Computed values

Q: What does r2SCAN give for NbTaNa2O6 (space group P21/c)?
A: The calculated band gap is 2.82 eV.